First-principles data

| Compound | System | Functional | Remark | Quadrupole coupling C_Q of ¹⁷O [MHz] |
|---|---|---|---|---|
| amorphous oxide of Ga and Zn in the atomic ratio 1:2 | O atom (bonded to 4 Zn; 3.27 Å from the defect) at interstitial H (charge +1; as a hydroxyl; nearest metals Zn at 2.4 Å, Zn at 2.4 Å, Zn at 2.4 Å, Ga at 2.6 Å and Zn at 2.8 Å) | HSE06 on r²SCAN geometries | such values missed their lab check; a learned potential made the glass; includes a lasting rearrangement of the glass | -2.19 |